Computed values

We ran PET-OMat-S (machine-learned potential) on IrIn4 (Im-3m) and found that its Voigt–Reuss–Hill shear modulus is 29.79 GPa, its polycrystalline Young's modulus (Hill) is 77.57 GPa, its elastic modulus C11 is 103.3 GPa, its elastic modulus C12 is 46.34 GPa, its elastic modulus C44 is 30.70 GPa and its Poisson's ratio (Voigt–Reuss–Hill average) is 0.302.

We ran SevenNet-0 (machine-learned potential) on TaAg8 (I4/mmm) and found that its Voigt–Reuss–Hill shear modulus is 18.81 GPa, its polycrystalline Young's modulus (Hill) is 53.06 GPa, its elastic modulus C11 is 125.6 GPa, its elastic modulus C12 is 83.14 GPa, its elastic modulus C13 is 91.27 GPa and its elastic modulus C33 is 108.0 GPa.

When Cr2B3 (Cmcm) is calculated with MACE-MPA-0 (machine-learned potential), the Voigt–Reuss–Hill shear modulus is 213.4 GPa, the polycrystalline Young's modulus (Hill) is 519.4 GPa, the Poisson's ratio (Voigt–Reuss–Hill average) is 0.217, the longitudinal wave velocity of the polycrystalline aggregate is 10.07 km s⁻¹, the polycrystalline shear wave velocity is 6.053 km s⁻¹ and the Debye temperature Θ_D from the average sound velocity is 1006 K.

When Ir7Hg (Fm-3m) is calculated with r2SCAN, the Voigt–Reuss–Hill shear modulus is 161.4 GPa, the polycrystalline Young's modulus (Hill) is 415.5 GPa, the elastic modulus C11 is 487.9 GPa, the elastic modulus C12 is 243.8 GPa, the elastic modulus C44 is 194.7 GPa and the Poisson's ratio (Voigt–Reuss–Hill average) is 0.287.

We ran MACE-MPA-0 (machine-learned potential) on Na4Li4HfZrO8 (P-1) and found that its Voigt–Reuss–Hill shear modulus is 38.57 GPa, its polycrystalline Young's modulus (Hill) is 96.31 GPa, its Poisson's ratio (Voigt–Reuss–Hill average) is 0.248, its longitudinal wave velocity of the polycrystalline aggregate is 5.494 km s⁻¹, its polycrystalline shear wave velocity is 3.178 km s⁻¹ and its Debye temperature Θ_D from the average sound velocity is 452.5 K.

We ran PET-MAD-S 1.6 (machine-learned potential) on Ba2SbVN4 (P4mm) and found that its Voigt–Reuss–Hill shear modulus is 48.08 GPa, its polycrystalline Young's modulus (Hill) is 125.0 GPa, its elastic modulus C11 is 166.9 GPa, its elastic modulus C12 is 96.48 GPa, its elastic modulus C13 is 64.06 GPa and its elastic modulus C33 is 157.7 GPa.

We ran PET-OMat-S (machine-learned potential) on Rb2Ag2HfTe4 (C2/m) and found that its Voigt–Reuss–Hill shear modulus is 13.13 GPa, its polycrystalline Young's modulus (Hill) is 33.63 GPa, its Poisson's ratio (Voigt–Reuss–Hill average) is 0.280, its longitudinal wave velocity of the polycrystalline aggregate is 2.661 km s⁻¹, its polycrystalline shear wave velocity is 1.470 km s⁻¹ and its Debye temperature Θ_D from the average sound velocity is 152.6 K.

We ran PET-OMat-S (machine-learned potential) on Hg3STe2 (Imm2) and found that its Voigt–Reuss–Hill shear modulus is 13.42 GPa, its polycrystalline Young's modulus (Hill) is 35.87 GPa, its Poisson's ratio (Voigt–Reuss–Hill average) is 0.336, its longitudinal wave velocity of the polycrystalline aggregate is 2.716 km s⁻¹, its polycrystalline shear wave velocity is 1.349 km s⁻¹ and its Debye temperature Θ_D from the average sound velocity is 140.0 K.

When Cd2Hg3Te5 (R3m) is calculated with Stillinger-Weber (force field), the Voigt–Reuss–Hill shear modulus is 16.51 GPa, the polycrystalline Young's modulus (Hill) is 43.85 GPa, the elastic modulus C11 is 66.60 GPa, the elastic modulus C12 is 31.52 GPa, the elastic modulus C13 is 29.20 GPa and the elastic modulus C33 is 68.77 GPa.

We ran SevenNet-l3i5 (machine-learned potential) on BiInF6 (P-3) (remark: doubtful: it relaxed to a cell whose proportions differ from the given one's by over 8%) and found that its Voigt–Reuss–Hill shear modulus is 14.28 GPa, its polycrystalline Young's modulus (Hill) is 30.76 GPa, its maximum zone-centre phonon frequency ω_max of the modelled cell is 557.6 cm⁻¹, its energy relative to the R-3 ordering is 5.364 meV atom⁻¹, its Poisson's ratio (Voigt–Reuss–Hill average) is 0.077 and its longitudinal wave velocity of the polycrystalline aggregate is 2.546 km s⁻¹.

We ran MACE-MPA-0 (machine-learned potential) on WC-type TaC (P-6m2) and found that its Voigt–Reuss–Hill shear modulus is 88.78 GPa, its polycrystalline Young's modulus (Hill) is 242.5 GPa, its elastic modulus C11 is 473.5 GPa, its elastic modulus C12 is 223.6 GPa, its elastic modulus C13 is 175.4 GPa and its elastic modulus C33 is 623.5 GPa. When TaC (B1, Fm-3m) is measured, the shear modulus is 220 GPa (300 K). When TaC (Fm-3m) is measured, the Young's modulus is 560 GPa.

We ran SevenNet-0 (machine-learned potential) on LuHOSe (P21/m) and found that its Voigt–Reuss–Hill shear modulus is 29.04 GPa, its polycrystalline Young's modulus (Hill) is 77.66 GPa, its Poisson's ratio (Voigt–Reuss–Hill average) is 0.337, its longitudinal wave velocity of the polycrystalline aggregate is 4.088 km s⁻¹, its polycrystalline shear wave velocity is 2.026 km s⁻¹ and its Debye temperature Θ_D from the average sound velocity is 269.2 K.

We ran SevenNet-l3i5 (machine-learned potential) on HfZr2PdNi3Sb4 (Pm) and found that its Voigt–Reuss–Hill shear modulus is 27.87 GPa, its polycrystalline Young's modulus (Hill) is 76.23 GPa, its Poisson's ratio (Voigt–Reuss–Hill average) is 0.367, its longitudinal wave velocity of the polycrystalline aggregate is 3.912 km s⁻¹, its polycrystalline shear wave velocity is 1.791 km s⁻¹ and its Debye temperature Θ_D from the average sound velocity is 222.7 K.

When InAlTeSe2 (Cm) is calculated with PET-OMat-S+D3(BJ) (machine-learned potential), the Voigt–Reuss–Hill shear modulus is 13.63 GPa, the polycrystalline Young's modulus (Hill) is 35.53 GPa and the Poisson's ratio (Voigt–Reuss–Hill average) is 0.304.

When FeIn3 (P4_2/mnm) is calculated with r2SCAN (remark: doubtful: a missing or small moment may come from starting with too little spin, or none), the Voigt–Reuss–Hill shear modulus is 50.16 GPa, the polycrystalline Young's modulus (Hill) is 126.0 GPa, the elastic modulus C11 is 150.2 GPa, the elastic modulus C12 is 57.65 GPa and the elastic modulus C13 is 62.27 GPa.

We ran EAM (force field) on Co5PdNi2 (R3m) and found that its Voigt–Reuss–Hill shear modulus is 61.34 GPa, its polycrystalline Young's modulus (Hill) is 164.7 GPa, its elastic modulus C11 is 278.0 GPa, its elastic modulus C12 is 131.4 GPa, its elastic modulus C13 is 111.9 GPa and its elastic modulus C33 is 300.2 GPa.

We ran PET-OMAD-S (machine-learned potential) on Ir2RhTe8 (P-1) and found that its Voigt–Reuss–Hill shear modulus is 47.53 GPa, its polycrystalline Young's modulus (Hill) is 117.9 GPa, its Poisson's ratio (Voigt–Reuss–Hill average) is 0.241, its longitudinal wave velocity of the polycrystalline aggregate is 3.837 km s⁻¹, its polycrystalline shear wave velocity is 2.243 km s⁻¹ and its Debye temperature Θ_D from the average sound velocity is 256.4 K.

When Cu4P6N12O (I-43m) is calculated with PET-OMat-S (machine-learned potential), the Voigt–Reuss–Hill shear modulus is 54.31 GPa, the polycrystalline Young's modulus (Hill) is 144.6 GPa, the elastic modulus C11 is 200.4 GPa, the elastic modulus C12 is 114.5 GPa, the elastic modulus C44 is 63.53 GPa and the Poisson's ratio (Voigt–Reuss–Hill average) is 0.332.

We ran PET-OMat-S (machine-learned potential) on TaNiPd (Pmmn) and found that its Voigt–Reuss–Hill shear modulus is 57.48 GPa, its polycrystalline Young's modulus (Hill) is 157.4 GPa, its Poisson's ratio (Voigt–Reuss–Hill average) is 0.369, its longitudinal wave velocity of the polycrystalline aggregate is 4.604 km s⁻¹, its polycrystalline shear wave velocity is 2.100 km s⁻¹ and its Debye temperature Θ_D from the average sound velocity is 287.7 K.

We ran PBEsol on Cd4SeTe3 (P3m1) (on the lattice of Cd4STe3) and found that its Voigt–Reuss–Hill shear modulus is 13.11 GPa, its polycrystalline Young's modulus (Hill) is 36.13 GPa, its elastic modulus C11 is 67.69 GPa, its elastic modulus C12 is 42.38 GPa and its elastic modulus C13 is 36.40 GPa.

When TaAlW2Mo2 (I4/mmm) is calculated with PET-OMat-S (machine-learned potential), the Voigt–Reuss–Hill shear modulus is 72.54 GPa, the polycrystalline Young's modulus (Hill) is 196.4 GPa, the elastic modulus C11 is 337.7 GPa, the elastic modulus C12 is 140.2 GPa, the elastic modulus C13 is 188.1 GPa and the elastic modulus C33 is 304.9 GPa.

We ran SevenNet-0 (machine-learned potential) on RhFeNi2O6 (R3) (ordered, space group R3, 50% unlike pairs) and found that its Voigt–Reuss–Hill shear modulus is 49.91 GPa, its polycrystalline Young's modulus (Hill) is 131.7 GPa, its elastic modulus C11 is 181.5 GPa, its elastic modulus C12 is 90.53 GPa, its elastic modulus C13 is 88.89 GPa and its elastic modulus C33 is 189.7 GPa.

We ran PET-OMat-S (machine-learned potential) on Ti7W5 (Cmmm) and found that its Voigt–Reuss–Hill shear modulus is 43.67 GPa, its polycrystalline Young's modulus (Hill) is 119.6 GPa, its Poisson's ratio (Voigt–Reuss–Hill average) is 0.370, its longitudinal wave velocity of the polycrystalline aggregate is 4.491 km s⁻¹, its polycrystalline shear wave velocity is 2.042 km s⁻¹ and its Debye temperature Θ_D from the average sound velocity is 268.8 K.

We ran r2SCAN on tungsten trioxide (R-3c) (in the TeO3 lattice) and found that its Voigt–Reuss–Hill shear modulus is 101.1 GPa, its polycrystalline Young's modulus (Hill) is 226.7 GPa, its elastic modulus C11 is 217.1 GPa, its elastic modulus C12 is -40.24 GPa, its elastic modulus C13 is 83.63 GPa and its elastic modulus C33 is 313.4 GPa.